| Formula | Case | Functional | Remark | lg(k/s⁻¹) for passage over the barrier from the adsorbed state at 100 °C | lg(k/s⁻¹) for passage over the barrier from the adsorbed state at 200 °C | lg(k/s⁻¹) for passage over the barrier from the adsorbed state at 300 °C | lg(k/s⁻¹) for passage over the barrier from the adsorbed state at 400 °C |
|---|---|---|---|---|---|---|---|
| (101) surface of α-cristobalite SiO2 with 4.9 Q³ silanols per nm² | reaction O-H* + SiMe(OMe)3 + H2O → O-SiMe(OMe)2* + MeOH + H2O (first ligand exchange), 1.63 nm² cell | transition-state theory on rev-vdW-DF2//r2SCAN+rVV10 | r2SCAN+rVV10 missed its lab check on barriers | -4.1 | -1.0 | 1.1 | 2.5 |